Simulation summary

Compound	Symmetry	Theory	Remark	Result
Mg14HfZn	Amm2	r2SCAN	-	average Bader charge of Mg 0.50 e
chromium gallium carbide (Cr<sub>2</sub>GaC)	P6<sub>3</sub>/mmc	r²SCAN + SOC	-	orbital moment μ<sub>L</sub> of Cr for spins parallel to the c axis -0.009 μB; orbital moment μ<sub>L</sub> of Ga for spins parallel to the c axis -0.002 μB; orbital moment per Ga atom (M ∥ a) 0.000 μB
P6/mmm BaAg5(11-21) on P3121 GeO2(10-10)	-	r²SCAN+rVV10 with HSE06 band edges	this method failed a lab check: a barrier's change between two metals on one substrate	Schottky barrier Φ<sub>n</sub> 1.09 eV; Schottky barrier Φ<sub>p</sub> 4.35 eV
K<sub>2</sub>CrS<sub>3</sub>	C2/c	r²SCAN + SOC	-	Cr orbital magnetic moment (spin quantization axis along [0.65 0 1]) -0.018 μB